{"formula": "BaAs3", "sg": "C2/m", "case": "+2% uniaxial strain along [001]", "xc": "r²SCAN-L", "density of states within about 0.2 eV of the Fermi level [states/eV per atom]": 0.066}
{"formula": "Ba7Sc3N2", "sg": "I4/mmm", "xc": "PET-MAD-S 1.6 (machine-learned potential)", "lowest optical phonon at the zone centre (negative if imaginary) [cm⁻¹]": 18.43}
{"formula": "Mn3FeCo2Ni6", "sg": "Pmm2", "case": "-2% biaxial strain in the (001) plane", "xc": "HISS", "density of states within about 0.4 eV of the Fermi level [states/eV per atom]": 0.350, "spin polarisation near the Fermi level [%]": -52.92, "largest spin moment on one atom [μB]": 3.836}
{"formula": "ScPtAuAl", "sg": "F-43m", "xc": "MACE-MPA-0 (machine-learned potential)", "longitudinal speed of sound in a polycrystal [km/s]": 3.629, "transverse speed of sound in a polycrystal [km/s]": 1.086, "elastic Debye temperature [K]": 143.3}
{"formula": "GeBi2Te4", "sg": "R-3m", "xc": "DFT-LDA", "calculated band gap [eV]": 0.6, "measured": "band gap 0.2 eV (0 K)"}
{"formula": "Mg3Cu4Ga", "sg": "I4/mmm", "xc": "PET-OMat-S (machine-learned potential)", "shear modulus (Hill average) [GPa]": 35.16, "Young's modulus (Hill average) [GPa]": 91.70, "elastic constant C11 [GPa]": 146.9, "elastic constant C12 [GPa]": 20.61, "elastic constant C13 [GPa]": 68.49, "elastic constant C33 [GPa]": 93.27}
{"formula": "VMn2Ge", "sg": "P4/mmm", "case": "+2.4% biaxial strain in the (100) plane", "xc": "DFT-LDA", "density of states within about 0.2 eV of the Fermi level [states/eV per atom]": 0.874, "mean Fermi velocity [10⁵ m/s]": 2.235, "spin polarisation near the Fermi level [%]": -57.45, "largest spin moment on one atom [μB]": 0.610}
{"formula": "Lu3SbO3", "sg": "C2/m", "xc": "SevenNet-l3i5 (machine-learned potential)", "lowest optical phonon at the zone centre (negative if imaginary) [cm⁻¹]": 42.38}
{"formula": "Ni7Sb", "sg": "P-6m2", "xc": "PBEsol+DMFT", "largest lasting moment of a d shell in the paramagnet [μB]": 0.355, "largest instantaneous moment of a d shell [μB]": 1.042, "mass enhancement of the quasiparticles": 2.013}
{"formula": "CrRhNi2", "sg": "F222", "case": "+2.4% biaxial strain in the (001) plane", "xc": "MACE-MPA-0 (machine-learned potential)", "mean in-plane stress, positive in tension [GPa]": 6.369}
{"formula": "O", "sg": "Cmme", "xc": "rVV10+SOC", "energy relative to the C2/m structure [meV/atom]": -79.13}
{"formula": "Ge7S5Se2", "sg": "C2/m", "xc": "GGA-PBEsol", "density [g/cm³]": 4.972, "mean distance to the nearest neighbour [Å]": 2.675, "lattice constant b [Å]": 3.823, "lattice constant c [Å]": 9.361, "β of the conventional cell [°]": 112.1, "mean distance from the Ge site to its 6 nearest neighbours [Å]": 2.702}
{"formula": "ordered Sb2S1.5Te1.5", "sg": "Cm", "xc": "PET-OMat-S+D3(BJ) (machine-learned potential)", "shear modulus (Hill average) [GPa]": 15.14, "Young's modulus (Hill average) [GPa]": 38.75, "Poisson's ratio (Hill average)": 0.280}
{"formula": "Ag3Cd2AsO6", "sg": "C2/m", "xc": "MACE-MPA-0 (machine-learned potential)", "shear modulus (Hill average) [GPa]": 28.73, "Young's modulus (Hill average) [GPa]": 78.58, "Poisson's ratio (Hill average)": 0.368, "longitudinal speed of sound in a polycrystal [km/s]": 4.535, "transverse speed of sound in a polycrystal [km/s]": 2.074, "elastic Debye temperature [K]": 282.8}
{"formula": "Au2Pb3", "sg": "P6_3/mmc", "xc": "vdW-DF", "calculated band gap [eV]": 0.0}
{"formula": "InYAl2N4", "sg": "P3m1", "xc": "LDA (VWN)", "hole mass (harmonic mean over directions) [m_e]": 0.479}